First-principles data

Crystal  Space group  System  Theory  Result
orthorhombic WTi3Ge8  Amm2  -  SCAN  density of states within about 0.4 eV of the Fermi level 0.529 states/eV per atom
orthorhombic Ga8Ca3  Immm  +1% biaxial strain in the (001) plane  PBE+D3  density of states within about 0.4 eV of the Fermi level 0.355 states/eV per atom
orthorhombic Al2Pt3Co3  Fmmm  spins alternating (001) planes  DFT-r2SCAN  density of states within about 0.4 eV of the Fermi level 0.553 states/eV per atom; largest spin moment on one atom 1.774 μB
monoclinic Ga4Cr  C2/m  +2% biaxial strain in the (001) plane  DFT-PBE  density of states within about 0.4 eV of the Fermi level 0.499 states/eV per atom; largest spin moment on one atom 2.587 μB; energy relative to the unstrained cell 3.958 meV/atom; mean in-plane stress, positive in tension 1.936 GPa
monoclinic CrNb3Hf3N7  Cm  -  DFT (LDA)  density of states within about 0.4 eV of the Fermi level 0.335 states/eV per atom
monoclinic SnZnPd2La2  Pc  +2.4% biaxial strain in the (100) plane, other dimensions held  DFT-r2SCAN  density of states within about 0.4 eV of the Fermi level 0.606 states/eV per atom; energy relative to the unstrained cell 11.41 meV/atom; mean in-plane stress, positive in tension 2.971 GPa
hexagonal Mo2W5N7  P-6m2  -  DFT-r2SCAN  density of states within about 0.4 eV of the Fermi level 0.515 states/eV per atom
PdNi3Ge4  P21/m  -  DFT-r2SCAN  density of states within about 0.4 eV of the Fermi level 0.315 states/eV per atom